Formula  Case  Functional  Remark  Energy of dissociation at 0 K [eV]
gas-phase dissociation MgCp2⁻ → MgCp + Cp⁻  -  ωB97M-V//ωB97X-D3(BJ)  not checked against measurements; the ion is at best metastable  1.32
the gas-phase dissociation MoH6⁻ → MoH5 + H⁻  -  ωB97M-V//ωB97X-D3(BJ)  not checked against measurements  3.32
gas-phase dissociation AsH(vinyl)⁺ → AsH + C2H3⁺  -  ωB97M-V//ωB97X-D3(BJ)  not checked against measurements  3.39
gas-phase dissociation Ru(acac)2(CO)2⁻ → Ru(acac)2(CO)⁻ + CO  acac: acetylacetonato  ωB97M-V//ωB97X-D3(BJ)  not checked against measurements  1.28
dissociation of SeCl(NCO)⁺ into SeCl⁺ and NCO in the gas phase  -  ωB97M-V//ωB97X-D3(BJ)  not checked against measurements  2.77
the gas-phase dissociation GeMeBr3⁺ → GeMeBr2⁺ + Br  -  ωB97M-V//ωB97X-D3(BJ)  not checked against measurements  0.83
gas-phase dissociation SiMe3(OPh)⁺ → SiMe2(OPh)⁺ + CH3  -  ωB97M-V//ωB97X-D3(BJ)  not checked against measurements  2.13
gas-phase dissociation InCl3(PH3)⁺ (in loosely held pieces) → InCl2(PH3) + Cl⁺  -  ωB97M-V//ωB97X-D3(BJ)  not checked against measurements; DFT may falsely share the charge between the ion's pieces  7.25
gas-phase dissociation AsH(NMe2)⁻ → As(NMe2) + H⁻  -  ωB97M-V//ωB97X-D3(BJ)  not checked against measurements; a ground state's spin is unsure  3.09
gas-phase dissociation TiCpMe2⁻ → TiMe2⁻ + Cp  -  ωB97M-V//ωB97X-D3(BJ)  not checked against measurements; spin-contaminated  4.21
gas-phase dissociation SeMe(vinyl)⁻ (in loosely held pieces) → SeMe⁻ + C2H3  -  ωB97M-V//ωB97X-D3(BJ)  not checked against measurements; the ion is at best metastable  0.98
breakup of the free negative ion NbF₂Cl₂⁻ into NbF₂Cl⁻ and Cl fragments  -  ωB97M-V//ωB97X-D3(BJ)  not checked against measurements; a ground state's spin is unsure  4.75
the gas-phase dissociation TiCl3(NCO)⁺ → TiCl2(NCO) + Cl⁺  -  ωB97M-V//ωB97X-D3(BJ)  not checked against measurements  5.73
the gas-phase dissociation GeH2I⁺ → GeHI⁺ + H  -  ωB97M-V//ωB97X-D3(BJ)  not checked against measurements  3.14
dissociation of gaseous HfOI⁺ into HfI and O⁺  -  ωB97M-V//ωB97X-D3(BJ)  not checked against measurements  13.80
gas-phase dissociation SiF3(OtBu)⁺ → SiF3 + OtBu⁺ (rearranged)  -  ωB97M-V//ωB97X-D3(BJ)  not checked against measurements  1.24